{"formula": "Cr8N", "sg": "P42/mnm", "case": "(100) surface, 12.4 Å film", "xc": "LDA", "remark": "doubtful: it includes the strain energy of another functional's geometry", "surface energy [J/m2]": 3.51}
{"formula": "orthorhombic Nb8Ir", "sg": "Fmmm, orthorhombic", "case": "(001)-oriented surface, d_slab = 13.7 Å", "xc": "HSE06", "remark": "doubtful: it includes the strain energy of another functional's geometry", "surface energy [J/m2]": 2.65}
{"formula": "orthorhombic BaCaCdPAs", "sg": "Cmc2_1, orthorhombic", "case": "(100)-oriented surface, d_slab = 8.7 Å", "xc": "vdW-DF", "remark": "doubtful: it includes the strain energy of another functional's geometry", "surface energy [J/m2]": 0.89}
{"formula": "rhombohedral Co2CuSn4", "sg": "R-3m, rhombohedral", "case": "(0001)-oriented surface, d_slab = 8.7 Å", "xc": "PBEsol", "surface energy [J/m2]": 0.92}
{"formula": "tetragonal NiBiO4", "sg": "I4_1md, tetragonal", "case": "(110)-oriented surface, d_slab = 7.1 Å", "xc": "MACE-MPA-0 (machine-learned potential)", "surface energy [J/m2]": 0.53}
{"formula": "tetragonal CuInSn", "sg": "P4_2/mmc, tetragonal", "case": "(101)-oriented surface, d_slab = 10.9 Å", "xc": "PBEsol", "surface energy [J/m2]": 0.68}
{"formula": "orthorhombic Y2GaTe", "sg": "Cmcm, orthorhombic", "case": "(001)-oriented surface, d_slab = 8.2 Å", "xc": "PET-OMat-S (machine-learned potential)", "surface energy [J/m2]": 0.94}
{"formula": "hexagonal NiSn3", "sg": "P6_3/m, hexagonal", "case": "(0001)-oriented surface, d_slab = 7.9 Å", "xc": "optPBE-vdW", "remark": "doubtful: it includes the strain energy of another functional's geometry", "surface energy [J/m2]": 0.60}
{"formula": "tetragonal Sc4AsS3", "sg": "I4/mmm, tetragonal", "case": "(100)-oriented surface, d_slab = 7.8 Å", "xc": "HSE06", "remark": "doubtful: it includes the strain energy of another functional's geometry", "surface energy [J/m2]": 0.56}
{"formula": "tetragonal In2Se5", "sg": "I4/m, tetragonal", "case": "(100)-oriented surface, d_slab = 3.6 Å", "xc": "BLYP+D3", "remark": "doubtful: it includes the strain energy of another functional's geometry", "surface energy [J/m2]": 0.55}
{"formula": "hexagonal TiZn3", "sg": "P6_3/mmc, hexagonal", "case": "(0001)-oriented surface, d_slab = 8.5 Å", "xc": "PET-OMAD-S (machine-learned potential)", "surface energy [J/m2]": 1.56}
{"formula": "La3Ir3Ga2", "sg": "Cmcm", "case": "(110) surface, 7.8 Å film", "xc": "r²SCAN", "surface energy [J/m2]": 1.15}
{"formula": "L12 TiAl3", "sg": "Pm-3m", "case": "(111) surface, 11.4 Å film", "xc": "PBEsol", "surface energy [J/m2]": 1.13}
{"formula": "monoclinic Nb2CoSi2", "sg": "C2/m, monoclinic", "case": "(010)-oriented surface, d_slab = 7.3 Å", "xc": "r2SCAN+rVV10", "surface energy [J/m2]": 3.14}
{"formula": "SrZn2InGa", "sg": "Imm2", "case": "(100) surface, 8.7 Å film", "xc": "r2SCAN+D4", "remark": "doubtful: the cell isn't fully relaxed", "surface energy [J/m2]": 1.00}
{"formula": "ScAlGe", "sg": "P4/nmm", "case": "(100) surface, 7.7 Å film", "xc": "HISS", "remark": "doubtful: it includes the strain energy of another functional's geometry", "surface energy [J/m2]": 1.19}
{"formula": "orthorhombic Mg5Rh6Sn", "sg": "Cmmm, orthorhombic", "case": "(010)-oriented surface, d_slab = 19.7 Å", "xc": "HISS", "remark": "doubtful: it includes the strain energy of another functional's geometry", "surface energy [J/m2]": 1.78}
{"formula": "triclinic Au8ZnAl2", "sg": "P-1, triclinic", "case": "(100)-oriented surface, d_slab = 9.0 Å", "xc": "r²SCAN", "remark": "doubtful: the cells may differ in a second way, such as a distortion that only some of them made, so their differences needn't come from the stated change", "surface energy [J/m2]": 0.89}
{"formula": "monoclinic ordered Sc2S2.5Se0.5", "sg": "C2/m, monoclinic", "case": "(010)-oriented surface, d_slab = 3.7 Å", "xc": "SevenNet-0 (machine-learned potential)", "surface energy [J/m2]": 0.60}
{"formula": "ilmenite-type ZnSiO3", "sg": "R-3", "case": "(11-20) surface, 9.5 Å film", "xc": "PET-MAD-S 1.6 (machine-learned potential)", "surface energy [J/m2]": 1.35}
{"formula": "Zr8C3N2", "sg": "C2/m", "case": "(110) surface, 16.7 Å film", "xc": "PET-OMat-S (machine-learned potential)", "surface energy [J/m2]": 1.68}
{"formula": "tetragonal AgCd2AlS4", "sg": "I-42m, tetragonal", "case": "(100)-oriented surface, d_slab = 14.3 Å", "xc": "r2SCAN+D3(BJ)-ATM", "surface energy [J/m2]": 0.82}
{"formula": "orthorhombic BaPd2Al5", "sg": "Immm, orthorhombic", "case": "(010)-oriented surface, d_slab = 11.0 Å", "xc": "BEEF-vdW", "remark": "doubtful: it includes the strain energy of another functional's geometry", "surface energy [J/m2]": 1.17}
{"formula": "monoclinic MgAg8Sn2", "sg": "C2/m, monoclinic", "case": "(110)-oriented surface, d_slab = 3.9 Å", "xc": "HSE06", "remark": "doubtful: it includes the strain energy of another functional's geometry", "surface energy [J/m2]": 0.84}